Simulation summary

With WC, we obtain for HfPdCu (I4mm, #107) (remark: doubtful: it includes the strain energy of another functional's geometry) an E_f of -0.55 eV per atom.